{"compound": "4H-SiC(0001), with one H on each top Si atom", "system": "tetrakis(tert-butoxo)hafnium adsorbed, 1.56 nm² cell", "method": "transition-state theory on HSE06-D3(BJ)//r²SCAN+rVV10", "remark": "not checked against measurements; on the hexagonally stacked one of this polytype's two terraces", "log10 of the first-order rate constant for molecular desorption in s⁻¹ at 150 °C": 9.1, "log10 of the first-order rate constant for molecular desorption in s⁻¹ at 250 °C": 11.0, "log10 of the first-order rate constant for molecular desorption in s⁻¹ at 350 °C": 12.3, "log10 of the first-order rate constant for molecular desorption in s⁻¹ at 450 °C": 13.1}
{"compound": "Cu(111) (clean surface)", "system": "isopropoxodimethylaluminium adsorbed on a full inhibitor layer of acetylacetone (enol) (bound by Hacac → C5H7O2* + ½ H2; 2.7 per nm²), 1.48 nm² cell", "method": "transition-state theory on optB88-vdW//r²SCAN+rVV10", "remark": "not checked against measurements; the inhibitors move aside, over an unknown barrier; with estimated vibrations", "log10 of the first-order rate constant for molecular desorption in s⁻¹ at 150 °C": 2.2, "log10 of the first-order rate constant for molecular desorption in s⁻¹ at 250 °C": 5.4, "log10 of the first-order rate constant for molecular desorption in s⁻¹ at 350 °C": 7.5}
{"compound": "Mo(110) (clean surface)", "system": "Mo(CO)6 adsorbed on a full inhibitor layer of hexafluoroacetylacetone (enol) (bound by Hhfac → C5HO2F6* + ½ H2; 2.6 per nm²), less one molecule per cell,, 1.54 nm² cell", "method": "transition-state theory on optB88-vdW//r²SCAN+rVV10", "remark": "not checked against measurements; with estimated vibrations", "log10 of the first-order rate constant for molecular desorption in s⁻¹ at 150 °C": 7.1, "log10 of the first-order rate constant for molecular desorption in s⁻¹ at 250 °C": 9.7, "log10 of the first-order rate constant for molecular desorption in s⁻¹ at 350 °C": 11.4}
{"compound": "amorphous SiO2 with 4.1 OH per nm²", "system": "tricarbonyl(trimethylenemethane)ruthenium adsorbed on a full inhibitor layer of (dimethylamino)dimethyl(3,3,3-trifluoropropyl)silane (bound by SiMe2(C2H4CF3)(NMe2) + H* → SiC5H10F3* + C2H7N; 2.1 per nm²), 1.45 nm² cell", "method": "transition-state theory on rev-vdW-DF2//r²SCAN+rVV10", "remark": "not checked against measurements; one patch of a glass that a learned potential made; the slab has a lower form; with estimated vibrations", "log10 of the first-order rate constant for molecular desorption in s⁻¹ at 150 °C": 12.5}
{"compound": "(2×1) oxygen-covered W(110) surface (½ ML in threefold sites)", "system": "bis(ethylcyclopentadienyl)ruthenium adsorbed on a full inhibitor layer of aniline (bound by aniline → C6H6N* + ½ H2; 3.5 per nm²), 1.70 nm² cell", "method": "transition-state theory on r²SCAN+rVV10", "remark": "not checked against measurements; with estimated vibrations", "log10 of the first-order rate constant for molecular desorption in s⁻¹ at 150 °C": 12.8}
{"compound": "a-HfO2 (6.7 OH/nm²)", "system": "tetrakis(dimethylamido)hafnium adsorbed on a full inhibitor layer of butyl(dimethylamino)dimethylsilane (bound by SiMe2(nBu)(NMe2) + H* → SiC6H15* + C2H7N; 2.5 per nm²), 1.19 nm² cell", "method": "transition-state theory on rev-vdW-DF2//r²SCAN+rVV10", "remark": "not checked against measurements; one patch of a glass that a learned potential made; with estimated vibrations", "log10 of the first-order rate constant for molecular desorption in s⁻¹ at 150 °C": 12.1}
{"compound": "pristine TiN(100)", "system": "Mo(CO)6 adsorbed on a full inhibitor layer of hexanethiol (bound by HexSH → C6H13S* + ½ H2; 5.6 per nm²), 1.78 nm² cell", "method": "transition-state theory on optB88-vdW//r²SCAN+rVV10", "remark": "not checked against measurements; its electronic state is in doubt; with estimated vibrations", "log10 of the first-order rate constant for molecular desorption in s⁻¹ at 150 °C": 12.7}
{"compound": "β-Si3N4(0001) with 6.0 OH and 6.0 NH per nm², carrying the product of O-H* + MoCp2H2 → O-MoH(C5H5)2* + H2", "system": "H2 adsorbed, 1.50 nm² cell", "method": "transition-state theory on HSE06-D3(BJ)//r²SCAN+rVV10", "remark": "not checked against measurements; the slab has a lower form", "log10 of the first-order rate constant for molecular desorption in s⁻¹ at 150 °C": 12.5, "log10 of the first-order rate constant for molecular desorption in s⁻¹ at 250 °C": 12.5, "log10 of the first-order rate constant for molecular desorption in s⁻¹ at 350 °C": 12.5, "log10 of the first-order rate constant for molecular desorption in s⁻¹ at 450 °C": 12.5}